{"formula": "chalcopyrite ZnGeSb2", "case": "start: HSE06", "xc": "G0W0 from HSE06 with spin-orbit coupling", "energy margin of the topological classification (G0W0) [eV]": 0.46, "E_inv (G0W0, negative for inverted bands) [eV]": 0.46}
{"formula": "GeSiSe2", "sg": "#11", "case": "start: HSE06", "xc": "G0W0 from HSE06 with spin-orbit coupling", "energy margin of the topological classification (G0W0) [eV]": 0.69, "E_inv (G0W0, negative for inverted bands) [eV]": 0.69}
{"formula": "mercury(II) selenide (HgSe)", "sg": "#164", "case": "start: HSE06", "xc": "G0W0 from HSE06 with spin-orbit coupling", "energy margin of the topological classification (G0W0) [eV]": 0.22, "E_inv (G0W0, negative for inverted bands) [eV]": 0.22}
{"formula": "β-mercury(II) sulfide", "sg": "#216", "case": "start: r²SCAN", "xc": "G0W0's levels and their symmetry (from r2SCAN, with HSE06's spin-orbit coupling)", "energy margin of the topological classification (G0W0) [eV]": 0.07, "E_inv (G0W0, negative for inverted bands) [eV]": 0.07}